First-principles data

formula; symmetry; case; method; remark; emission width at 0 K (electron capture at charge 0) [eV]
diamond cubic Si; Fd-3m; Ga on Si's site next to Zn on Si's site, net spin 1 μB at charge 0 and 0 μB at charge -1; HISS; such values missed their lab check; 0.17